Calculated properties

amorphous Al$_2$O$_3$ with 7.2 OH/nm², reaction [CH3O3S]* + MoO2Cl2 → Cl* + [CH3O3S]MoO2Cl at a full inhibitor layer of methanesulfonic acid (bound by MeSO3H + OH* → CH3SO3* + H2O; 3.6 per nm²), less one molecule per cell,, lateral cell area: 1.11 nm² / r2SCAN+rVV10 (remark: not checked against measurements; one patch of a glass that a learned potential made; the slab has a lower form) / transition-state level, with the zero of energy at the separated reactants 0.55 eV / energy barrier with respect to the adsorbed state 1.84 eV / reaction energy with the products still adsorbed, referenced to the separated reactants -0.88 eV / reaction energy from the separated reactants to the separated products 0.69 eV
reduced-density amorphous InGaZnO$_4$ (ρ = 5.53 g cm⁻³), O atom (bonded to 2 In and 1 Ga at 1.87 to 2.01 Å), non-defective cell, melt-quench realization 5 / r²SCAN (remark: such values missed their lab check; a learned potential made the glass) / ¹⁷O quadrupolar coupling constant C_Q 5.26 MHz / EFG asymmetry parameter η 0.38
CuNi$_2$Ti in Pmmn, r²SCAN meta-GGA geometry, axes labelled b, c, a from longest to shortest / r²SCAN / Sharvin conductance per unit area through the (001) plane 0.439 ×10¹⁵ S/m² / Sharvin conductance per unit area through the (100) plane 0.780 ×10¹⁵ S/m² / Sharvin conductance per unit area through the (010) plane 0.739 ×10¹⁵ S/m² / Sharvin conductance per unit area through the (110) plane 0.712 ×10¹⁵ S/m² / Sharvin conductance per unit area through the (101) plane 0.630 ×10¹⁵ S/m² / Sharvin conductance per unit area through the (011) plane 0.559 ×10¹⁵ S/m²
bare Mo(110), reaction MoO2Cl2 → MoO2Cl* + Cl* at a full inhibitor layer of (dimethylamino)trimethylsilane (bound by SiMe3(NMe2) → SiC5H14N* + ½ H2; 2.0 per nm²), 1.54 nm² cell, gas at 10 Pa / transition-state theory on optB88-vdW//r2SCAN+rVV10 (remark: not checked against measurements; an upper limit; the inhibitors move aside, over an unknown barrier; with estimated vibrations) / base-10 logarithm of the per-site net rate in s⁻¹ at 250 °C, assuming no competing reactions 4.2 / base-10 logarithm of the per-site net rate in s⁻¹ at 400 °C, assuming no competing reactions 4.2 / base-10 logarithm of the per-site net rate in s⁻¹ at 550 °C, assuming no competing reactions 4.1
Re(0001) with its terrace covered by 8.6 O per nm², etch step *ReO2 + *O → ReO3(g) (the Re is an adatom, and takes O from the terrace), lateral cell area of 1.05 nm² / r2SCAN+rVV10 (remark: not checked against measurements) / reaction energy with the products still adsorbed 0.85 eV / E$_{rxn}$ to the adsorbed product (lowest-energy configuration found) 0.76 eV
P42/nmc tetragonal Hf$_{0.5}$Zr$_{0.5}$O$_2$, Al on 6.25% of cation sites, compensating O vacancies on 1.56% of O sites, ε$_{xx}$ = ε$_{yy}$ = +1% referred to the polar phase's (111) plane, this phase's own lowest-energy orientation, one SQS realization, Hf$_{15}$Zr$_{15}$Al$_2$O$_{63}$ / GGA-PBEsol (remark: not checked against measurements; the tetragonal cell is distorted, and is tetragonal only on average) / ⟨ε$_∞$⟩ 5.21
Σ13 (510)[001] symmetric tilt grain boundary in diamond-cubic C / r²SCAN (remark: a lower structure may exist) / minimum C-C distance 1.48 Å
copper in Fm$\bar{3}$m, interstitial-substitutional C-P pair (P on the Cu site), supercell of 108 sites, pair distance 3.37 Å, 3 shared host neighbours, C with 6 neighbouring Cu / r²SCAN (remark: not checked against measurements) / binding energy of the complex (positive if association is favoured) -0.092 eV
α-quartz SiO2(10-10) with 7.6 vicinal silanols per nm², recoil ejection of OH from the surface, kick along the outward normal to the group OH as a whole, which has 1 O-Si bond to the surface and whose O lies 0.01 Å below the highest atom, 1.31 nm² cell at 0 K / r2SCAN molecular dynamics (remark: not checked against measurements) / estimated residual outward kinetic energy of OH after escape, for a recoil energy of 7.778 eV 0.35 eV / estimated residual outward kinetic energy of OH after escape, for a recoil energy of 9.24 eV 2.00 eV
single Cu atom adsorbed at the B step edge (triangular microfacet) of Ru(0001) / GGA-PBEsol / minimum Ru distance at the step's foot 2.46 Å / Bader charge at the step's foot 0.03 e / absolute Hirshfeld spin moment at the foot of the step 0.00 Bohr magnetons
Si(111) covered by 1 ML Cl (one per top Si atom), etch step (*Si)SiCl3 + *Si-Cl → *Si-*Si + SiCl4(g), where the two that stay were already bonded before the step (SiCl4 leaving, with a neighbour's Cl; once the site has reacted with 2 HCl), lateral cell area of 1.15 nm² / r2SCAN+rVV10 (remark: this method missed its lab check on desorption; a better way to the gas may need less; includes the strain of a crowded layer) / energy change on desorption of the gaseous product 0.56 eV
clean W(110), MoCl5 adsorbed on a full inhibitor layer of 2,2,6,6-tetramethyl-3,5-heptanedione (enol) (bound by Hthd → C11H19O2* + ½ H2; 1.3 per nm²), lateral cell area: 1.48 nm² / rev-vdW-DF2//r2SCAN+rVV10 (remark: not checked against measurements) / molecular adsorption energy (negative if bound) -2.38 eV
reaction Ir(acac)* + O* → Ir(CH3C(O)CC(CH3)O)* + OH* on Ir(211), acac: acetylacetonate / r2SCAN+rVV10//rev-vdW-DF2 (remark: the same calculation in rev-vdW-DF2 missed its lab check) / activation energy relative to the separately adsorbed reactants 1.80 eV
HfZrO4 in P21, P on Hf's site, an ordered alloy / r2SCAN with HSE06 band edges (remark: the host's gap may be too narrow; this method missed its lab check) / (1+/1-) defect level above the top of the valence band 3.28 eV / (1+/1-) defect level below the bottom of the conduction band 2.43 eV
titanium(III) nitride in Fm$\bar{3}$m, pure shear stress on the (001) plane in the [110] direction / GGA-PBEsol / true (Cauchy) shear stress when sheared by 21% 32.4 GPa / true (Cauchy) shear stress when sheared by 24.5% 35.2 GPa / true (Cauchy) shear stress when sheared by 28% 36.3 GPa / true (Cauchy) shear stress when sheared by 31.5% 35.8 GPa / true (Cauchy) shear stress when sheared by 35% 33.6 GPa
hydroxylated monoclinic ZrO$_2$($\bar{1}$11) surface bearing 4.5 bridging OH/nm², after 1.5 OH/nm² were substituted by Cl, reaction OH(surface) + HCl(g) → Cl(surface) + H2O(g), lateral cell area of 1.33 nm² / HSE06//r2SCAN+rVV10 (remark: not checked against measurements) / mean differential reaction energy over the range from zero to this coverage -0.63 eV / interval-averaged reaction energy (coverage from 0.8/nm² to the current coverage) -0.61 eV